Computed values

rhombohedral Cd4 Hg1 Te5(11-23) slab (#160), Te-terminated, with Cd, Te, Cd, Te, Cd, Te and Cd beneath and, on the other side, Hg-terminated, with Te beneath
functional: r2SCAN+rVV10
mean surface energy: 0.40 J/m²
mean tensile surface stress averaged over directions: 0.2 N/m

monoclinic C3 Ta2 V2(100) slab (#12), C-terminated, with Ta beneath and, on the other side, Ta-terminated, with V beneath
functional: r2SCAN
mean surface energy: 3.43 J/m²
mean tensile surface stress averaged over directions: 1.0 N/m

hexagonal Ga1 Ni1 U1(0001) slab (#189), Ni2Ga3-terminated, with U3Ni beneath and, on the other side, U3Ni-terminated, with Ni2Ga3 beneath
functional: r2SCAN
mean surface energy: 1.77 J/m²
mean tensile surface stress averaged over directions: 2.3 N/m

Y11In6Ge4 (I4/mmm), (110) surface, ending in Y2In (out of Y4In) over Y5Ge2 and, on the other side, ending in 2 Y (out of Y4In) over Y4In6Ge2
functional: r2SCAN
mean surface energy: 1.26 J/m²
mean tensile surface stress averaged over directions: 0.8 N/m